[vdW-DF-cx] Na2MnSnO4 [No. 10], iron-for-manganese substitution (Fe_Mn), 1 in every 4 substituted: density of states N(E) averaged over approximately E_F ± 0.4 eV = 0.194 states/eV per atom, spin polarisation near the Fermi level = -1.66 %, total spin magnetic moment of the cell = 18.91 Bohr magnetons, largest atomic spin magnetic moment = 4.483 Bohr magnetons